First-principles data

| formula | symmetry | case | theory | remark | result | experimental value |
|---|---|---|---|---|---|---|
| rhombohedral ZnSiN2 | R3m | at 10 GPa | r2SCAN+rVV10 | - | calculated band gap 1.35 eV | - |
| triclinic CaMg2Al2Se6 | P1 | - | BLYP | - | energy of formation -1.40 eV per atom | - |
| hexagonal Zr6NiInGa | P-6 | - | OFR2 | - | energy of formation -0.38 eV per atom | - |
| cubic LuNi4Al | F-43m | - | HSE06 | - | density of states within about 0.2 eV of the Fermi level 0.531 states/eV per atom | - |
| MgFeNi2C | P4/mmm | -1.5% uniaxial strain along [100], other dimensions held | r2SCAN | - | density of states within about 0.2 eV of the Fermi level 0.548 states/eV per atom; spin polarisation near the Fermi level 15.03 %; largest spin moment on one atom 2.378 μB | - |
| tetragonal Ca3Ru2Au | P4/mmm | - | vdW-DF | doubtful | net moment 0.33 μB per atom | - |
| tetragonal ordered Cd0.5Hg0.5Te | P-4m2 | 4 + 4 superlattice | Stillinger-Weber (force field) | - | volume 33.8 Å³ per atom | - |
| wurtzite BP | P6_3mc | - | HLE17 | - | calculated band gap 2.19 eV | BP (zincblende, F-43m): band gap = 2.1 eV (300 K) |
| rhombohedral Na2RuI6 | R-3 | - | rVV10+SOC | - | net moment 0.19 μB per atom | - |
| AsSe2 | C2/m | - | LDA | without LO-TO splitting | top optical phonon 266 cm⁻¹ | - |
| monoclinic Ag2CdGeSe2Te2 | C2 | +1% uniaxial strain along [010] | PET-MAD-S 1.6 (machine-learned potential) | - | lowest optical phonon at the zone centre (negative if imaginary) 30.32 cm⁻¹ | - |
| tetragonal ordered Hf0.5Zr0.5O2 | I4_1/a | - | HSEsol+SOC | - | calculated smallest direct gap 5.963 eV | - |